Calculated properties

Compound & Symmetry & System & experiment & Functional & Calculated VBM–CBM gap [eV] \\
\hline
AgGaSO & Pc & P1 order with 50% unlike pairs & - & B1WC & 1.49 \\
ordered PbS0.4Se0.2Te0.4 & I4mm & - & - & hybrid DFT (HSE06) & 1.00 \\
Pt2NiAl3 & P-4m2 & at 4 GPa & - & v2-sregTM & 0.00 \\
Cs2NiRhS4 & P2/c & -1% uniaxial strain along [010] & - & DFT-PBEsol & 0.00 \\
alpha-NbO2 & I41/a & - & band gap = 0.88 eV & DFT-PBEsol & 0.40 \\
ZrS2O6 & P-3m1 & on the lattice of ZrSe2O6 & - & DD-RSH-CAM & 5.99 \\
TiGaF6 & R-3 & - & - & DFT (r2SCAN) & 0.00 \\
Ca2VO4 & I-42d & spins ferromagnetic & - & hybrid DFT (HSE06) & 2.44 \\